tetragonal RhSi<sub>2</sub>V<sub>2</sub> [#127] by r2SCAN → e-ph resistivity at 300 K (I ∥ ab) 74.45 uOhm cm, 300 K lattice-scattering resistivity along c 67.48 uOhm cm, λ<sub>ep</sub> 0.502, electron mean free path λ (300 K) 3.175 nm
tetragonal Ag<sub>2</sub>AuMg<sub>3</sub> [#123] by r2SCAN → e-ph resistivity at 300 K (I ∥ ab) 4.976 uOhm cm, 300 K lattice-scattering resistivity along c 5.470 uOhm cm, λ<sub>ep</sub> 0.276, electron mean free path λ (300 K) 20.48 nm
tetragonal Al<sub>5</sub>Ni [#140] by r2SCAN → e-ph resistivity at 300 K (I ∥ ab) 18.52 uOhm cm, 300 K lattice-scattering resistivity along c 9.551 uOhm cm, λ<sub>ep</sub> 0.261, electron mean free path λ (300 K) 13.97 nm
tetragonal Nb<sub>2</sub>Sb<sub>3</sub>Si [#115] by r2SCAN → e-ph resistivity at 300 K (I ∥ ab) 45.54 uOhm cm, 300 K lattice-scattering resistivity along c 74.24 uOhm cm, λ<sub>ep</sub> 0.308, electron mean free path λ (300 K) 6.074 nm
rhombohedral NSeTiZr [#160], at the lattice parameters of ZrTiCSe by PBEsol → e-ph resistivity at 300 K (I ∥ ab) 32.31 uOhm cm, 300 K lattice-scattering resistivity along c 38.90 uOhm cm, λ<sub>ep</sub> 0.604, electron mean free path λ (300 K) 3.738 nm
tetragonal IrTaZr<sub>2</sub> [#131], at the lattice parameters of Ti<sub>2</sub>TaIr by PBEsol → e-ph resistivity at 300 K (I ∥ ab) 26.66 uOhm cm, 300 K lattice-scattering resistivity along c 31.12 uOhm cm, λ<sub>ep</sub> 0.519, electron mean free path λ (300 K) 4.010 nm
V2CuAl [P4/mmm] by r2SCAN → e-ph resistivity at 300 K (I ∥ ab) 14.91 uOhm cm, 300 K lattice-scattering resistivity along c 44.80 uOhm cm, λ<sub>ep</sub> 0.414, electron mean free path λ (300 K) 4.814 nm
MgTi2Sn [P4/mmm] by r2SCAN → e-ph resistivity at 300 K (I ∥ ab) 21.49 uOhm cm, 300 K lattice-scattering resistivity along c 49.01 uOhm cm, λ<sub>ep</sub> 0.375, electron mean free path λ (300 K) 4.527 nm
rhombohedral AuSbSn<sub>2</sub> [#166] by r2SCAN → e-ph resistivity at 300 K (I ∥ ab) 13.90 uOhm cm, 300 K lattice-scattering resistivity along c 12.92 uOhm cm, λ<sub>ep</sub> 0.667, electron mean free path λ (300 K) 8.672 nm
tetragonal RuTa<sub>2</sub> [#139] by PBEsol → e-ph resistivity at 300 K (I ∥ ab) 46.63 uOhm cm, 300 K lattice-scattering resistivity along c 66.08 uOhm cm, λ<sub>ep</sub> 1.748, electron mean free path λ (300 K) 2.733 nm
tetragonal Au<sub>2</sub>InMg<sub>3</sub> [#123] by r2SCAN → e-ph resistivity at 300 K (I ∥ ab) 7.223 uOhm cm, 300 K lattice-scattering resistivity along c 9.100 uOhm cm, λ<sub>ep</sub> 0.457, electron mean free path λ (300 K) 12.97 nm
ScHfCu4 [P4/mmm], on the lattice of ScHfAu4 by r2SCAN → e-ph resistivity at 300 K (I ∥ ab) 33.72 uOhm cm, 300 K lattice-scattering resistivity along c 71.09 uOhm cm, λ<sub>ep</sub> 0.359, electron mean free path λ (300 K) 7.140 nm